r2SCAN predicts that an O atom (bonded to 2 In and 2 Ga; to 2 In and 1 Ga without the defect; 3.16 Å from the defect) at an O vacancy holding two H (charge +2; as one H on metal and a hydroxyl; the missing O was bonded to 3 Ga; nearest metals Ga at 1.8 Å, Ga at 2.4 Å, Ga at 2.8 Å, Ga at 2.9 Å and Ga at 3.1 Å) in amorphous In-Ga-Zn oxide (In:Ga:Zn = 1:4:1) (remark: such values missed their lab check; a learned potential made the glass) has a ¹⁷O C_Q of 4.29 MHz and an EFG asymmetry parameter η of 0.17.

LAK on r2SCAN geometries gives an O atom (bonded to 2 In, 1 Ga and 1 Zn at 1.97 to 2.24 Å) in amorphous InGaZnO4 cooled from the melt at 3 K/ps (quenched, defect-free, sample ID 8) (remark: such values missed their lab check; a learned potential made the glass; the sign means little, as η is near 1) a ¹⁷O C_Q of 1.91 MHz.

HSE06 on r2SCAN geometries predicts that an O atom (bonded to 3 In and 1 Ga at 2.08 to 2.14 Å) in amorphous In-Ga oxide (In:Ga = 3:1) (defect-free, quenched sample 2) (remark: such values missed their lab check; a learned potential made the glass) has a ¹⁷O C_Q of -2.21 MHz.

HSE06 on r2SCAN geometries predicts that an O atom (bonded to 4 Zn; to 5 Zn without the defect; 2.98 Å from the defect) at an O vacancy (charge 0; the missing O was bonded to 4 Zn; nearest metals Zn at 1.4 Å, Zn at 1.7 Å, Zn at 2.1 Å, Zn at 2.5 Å and Zn at 3.6 Å) in amorphous In-Zn mixed oxide with a molar In-to-Zn ratio of 1:5 (remark: such values missed their lab check; a learned potential made the glass) has a ¹⁷O C_Q of -3.09 MHz.

LAK on r2SCAN geometries predicts that an O atom (bonded to 2 In and 1 Zn; 3.69 Å from the defect) at interstitial H (charge -1; as a hydroxyl; nearest metals Zn at 2.7 Å, Ga at 2.7 Å, Zn at 2.7 Å, In at 2.8 Å and In at 3.0 Å) in amorphous oxide with a metal composition of In:Ga:Zn = 4:2:3 (remark: such values missed their lab check; a learned potential made the glass; metals trap two of the electrons, and in HSE06 such forms are almost never as stable as charge +1; includes a lasting rearrangement of the glass) has a ¹⁷O C_Q of 4.38 MHz.

r2SCAN gives an O atom (bonded to 2 Ga and 2 Zn; 2.53 Å from the defect) at interstitial H (charge +1; as a hydroxyl; nearest metals Zn at 2.4 Å, Ga at 2.4 Å, Ga at 2.5 Å, Ga at 2.5 Å and Zn at 2.6 Å) in amorphous oxide with a metal composition of In:Ga:Zn = 1:3:6 (remark: such values missed their lab check; a learned potential made the glass; includes a lasting rearrangement of the glass) a ¹⁷O C_Q of 2.78 MHz and an EFG asymmetry parameter η of 0.34.

r2SCAN gives an O atom (bonded to 2 In and 1 Zn at 1.85 to 2.13 Å) in amorphous oxide with a metal composition of In:Ga:Zn = 1:1:2 (quenched, defect-free, sample ID 2) (remark: such values missed their lab check; a learned potential made the glass) a ¹⁷O C_Q of 5.89 MHz and an EFG asymmetry parameter η of 0.32.

r2SCAN gives an O atom (bonded to 3 Ga at 1.88 to 1.99 Å) in amorphous Ga2O3 (defect-free, quenched sample 1) (remark: such values missed their lab check; a learned potential made the glass) a ¹⁷O C_Q of -3.24 MHz and an EFG asymmetry parameter η of 0.85.

r2SCAN gives an O atom (bonded to 2 In, 1 Ga and 1 Zn; 3.18 Å from the defect) at an O vacancy (charge 0; the missing O was bonded to 1 Ga and 3 Zn; nearest metals Zn at 1.5 Å, Ga at 1.6 Å, Zn at 2.2 Å, Zn at 2.6 Å and Zn at 2.8 Å) in amorphous oxide with a metal composition of In:Ga:Zn = 1:1:4 (remark: such values missed their lab check; a learned potential made the glass; includes a lasting rearrangement of the glass) a ¹⁷O C_Q of -1.56 MHz and an EFG asymmetry parameter η of 0.49.

r2SCAN with semicore states predicts that an O atom (bonded to 1 In, 2 Ga and 1 Zn at 1.93 to 2.35 Å) in amorphous oxide with a metal composition of In:Ga:Zn = 2:2:1 (quenched, defect-free, sample ID 1) (remark: such values missed their lab check; a learned potential made the glass) has a ¹⁷O C_Q of 4.59 MHz.

HSE06 on r2SCAN geometries predicts that an O atom (bonded to 1 In, 1 Ga and 2 Zn at 1.88 to 2.27 Å) in amorphous In-Ga-Zn oxide (In:Ga:Zn = 2:1:1) (defect-free, quenched sample 5) (remark: such values missed their lab check; a learned potential made the glass) has a ¹⁷O C_Q of 2.06 MHz.

LAK on r2SCAN geometries gives an O atom (bonded to 3 In; to 3 In and 1 Ga without the defect; 2.90 Å from the defect) at interstitial H (charge +1; as a hydroxyl; nearest metals In at 2.6 Å, In at 2.6 Å, In at 2.9 Å, In at 3.2 Å and Ga at 3.4 Å) in amorphous In-Ga mixed oxide with a molar In-to-Ga ratio of 2:1 (remark: such values missed their lab check; a learned potential made the glass) a ¹⁷O C_Q of 2.15 MHz.